Simulation summary

rhombohedral Zn$_{2}$HgCdO$_{4}$ (R3m) by r2SCAN+D3(BJ)-ATM -> cell volume per atom 14.0 A^3/atom
tetragonal Ga$_{2}$La$_{3}$ (I4/mmm) by r2SCAN+SOC -> cell volume per atom 28.4 A^3/atom